Simulation summary

Compound  Symmetry  Functional  Result
EuB₂F₈  C2/m, #12  r2SCAN  n(F 2p) per atom summed over filled states 5.1; occupied F 2p band centre relative to the VBM -8.20 eV
K3HoBi2Se6  C2/m  r2SCAN+rVV10  avg. Bader vol. (K) 21.4 Å3; avg. Bader vol. (Ho) 16.4 Å3; avg. Bader vol. (Bi) 23.7 Å3; avg. Bader vol. (Se) 37.4 Å3